Computed values

Formula, Symmetry, Case, Theory, Result
Y2O2Te (yttrium oxytelluride), "I4/mmm, #139", +1.6% (110) biaxial strain, PET-OMAD-S (machine-learned potential), average volume per atom 18.8 Å3/atom
OsRuP4, "P2/m, #10", -, DFT (LDA), formation enthalpy -0.66 eV atom⁻¹